Simulation summary

Crystal; Symmetry; Theory; Elastic constant C33 [GPa]; Elastic constant C44 [GPa]; Poisson's ratio (Hill average); Longitudinal speed of sound in a polycrystal [km/s]; Transverse speed of sound in a polycrystal [km/s]; Elastic Debye temperature [K]
AlNaS2; P-4m2; GAM; 76.86; 6.26; 0.364; 5.564; 2.573; 303.0
NbTa3W2; P4/mmm; DFT (PBEsol); 328.6; 59.06; 0.372; 4.407; 1.988; 260.3